tetragonal strontium gold germanide (SrAu₂Ge₂) (space group P4/nmm, #129), (110) facet, 8.9 Å slab / PET-OMat-S (machine-learned potential) / γ_surf 0.64 J/m²
monoclinic W-Mo-Cr compound W₂Mo₈Cr (100) (space group C2/m, #12), 7.6 Å slab / r2SCAN / γ_surf 3.73 J/m²
monoclinic vanadium molybdenum arsenide (VMoAs₄) (space group Cm, #8), (010) facet, 9.8 Å slab / r2SCAN+SOC (remark: doubtful: it includes the strain energy of another functional's geometry) / γ_surf 1.45 J/m²
orthorhombic Hf-Cr-Al compound HfCrAl₄ (001) (space group Pmma, #51), 19.7 Å slab / r2SCAN / γ_surf 1.06 J/m²
orthorhombic Al₂GaRhSc₃Sn₂ (010) (space group Amm2, #38), 6.0 Å slab / SG4 (remark: doubtful: it includes the strain energy of another functional's geometry) / γ_surf 1.27 J/m²
NaO2Cl (space group C2/c), (110) surface, 12.9 Å film / LDA (remark: doubtful: it includes the strain energy of another functional's geometry) / γ_surf 0.22 J/m²
KHS (space group Cmcm), (100) surface, 9.3 Å film / SCAN (remark: doubtful: it includes the strain energy of another functional's geometry) / γ_surf 0.21 J/m²
tetragonal barium manganese iridium arsenide (BaMnIrAs₂) (space group I4̄m2, #119), (100) facet, 3.9 Å slab / HSE06 (remark: not the ground state; doubtful: it includes the strain energy of another functional's geometry) / γ_surf 0.66 J/m²
ZnInGa (space group C2/m), (001) surface, 11.9 Å film / r2SCAN (remark: doubtful: it includes the strain energy of another functional's geometry) / γ_surf 0.74 J/m²
YGaF6 (space group Fm-3m), (001) surface, 4.1 Å film / HISS (remark: doubtful: it includes the strain energy of another functional's geometry) / γ_surf 0.80 J/m²
hexagonal close-packed Ru (101̄1), 10.2 Å slab / r2SCAN / γ_surf 3.18 J/m²
tetragonal Sc-Zr-In compound ScZr₄In₅ (110) (space group P4/mmm, #123), 8.8 Å slab / LDA (remark: doubtful: it includes the strain energy of another functional's geometry) / γ_surf 1.47 J/m²
zircon-type CrO₄Tm (110), 5.0 Å slab / PET-OMat-S (machine-learned potential) / γ_surf 0.63 J/m²
monoclinic bismuth gallium selenide (BiGaSe₃) (space group P2₁/m, #11), (010) facet, 15.6 Å slab / PBEsol+D3(BJ) (remark: doubtful: it includes the strain energy of another functional's geometry) / γ_surf 0.35 J/m²
Cu2CdSiS2Se2 (space group Fmm2), (110) surface, 11.1 Å film / PBEsol / γ_surf 0.62 J/m²
La3In2Ga (space group P-3m1), (10-10) surface, 14.1 Å film / HSE06 (remark: doubtful: it includes the strain energy of another functional's geometry) / γ_surf 0.92 J/m²
Pd2Cu7 (space group P-31m), (11-20) surface, 9.0 Å film / MACE-MPA-0 (machine-learned potential) / γ_surf 1.44 J/m²
cubic gold nickel antimonide (AuNiSb) (space group F4̄3m, #216), (110) facet, 6.4 Å slab / HSE06 (remark: doubtful: it includes the strain energy of another functional's geometry) / γ_surf 0.91 J/m²
tetragonal Hf-Ta-Au compound HfTaAu (100) (space group P4/nmm, #129), 10.3 Å slab / PBEsol / γ_surf 2.35 J/m²
Ru2CoCu (space group P-6m2), (11-20) surface, 3.9 Å film / HSEsol (remark: doubtful: it includes the strain energy of another functional's geometry) / γ_surf 2.26 J/m²
tetragonal Nb-W-Rh compound Nb₆WRh (100) (space group I4/mmm, #139), 4.6 Å slab / rev-vdW-DF2 (remark: doubtful: it includes the strain energy of another functional's geometry) / γ_surf 2.61 J/m²
tetragonal Ba-Pt-In compound BaPt₄In₆ (001) (space group I4̄2m, #121), 10.0 Å slab / r2SCAN / γ_surf 1.04 J/m²
CaAg3Ga3 (space group P21/m), (010) surface, 4.4 Å film / r2SCAN (remark: doubtful: it includes the strain energy of another functional's geometry) / γ_surf 0.80 J/m²
tetragonal Ti-Nb-Ru compound TiNbRu₂ (110) (space group P4/mmm, #123), 6.5 Å slab / PBEsol / γ_surf 2.58 J/m²
Sc2HfIn (space group P4/mmm), (110) surface, 9.2 Å film / HSE06 (remark: doubtful: it includes the strain energy of another functional's geometry) / γ_surf 1.24 J/m²
monoclinic Zr-Ni compound Zr₂Ni₇ (001) (space group C2/m, #12), 17.9 Å slab / r2SCAN / γ_surf 2.38 J/m²
trigonal uranium bismuth oxide (UBi₂O₆) (space group P3̄m1, #164), (112̄0) facet, 7.8 Å slab / HSE06 / γ_surf 0.40 J/m²
trigonal manganese aluminum oxide (Mn₂AlO₆) (space group P3̄1m, #162), (101̄0) facet, 8.1 Å slab / PBEsol / γ_surf 1.93 J/m²
AgZn2GaS4 (space group I-42m), (100) surface, 11.0 Å film / PBEsol / γ_surf 0.78 J/m²
orthorhombic Ru-Al compound RuAl₂ (010) (space group Fddd, #70), 6.0 Å slab / HSE06 (remark: doubtful: it includes the strain energy of another functional's geometry) / γ_surf 2.70 J/m²
hexagonal lanthanum nickel indium germanide (La₃NiIn₃Ge₂) (space group P6̄2m, #189), (101̄0) facet, 12.9 Å slab / optPBE-vdW (remark: doubtful: it includes the strain energy of another functional's geometry) / γ_surf 0.89 J/m²
monoclinic cesium gold selenide (CsAuSe₃) (space group C2/c, #15), (100) facet, 9.1 Å slab / LDA (remark: doubtful: it includes the strain energy of another functional's geometry) / γ_surf 0.29 J/m²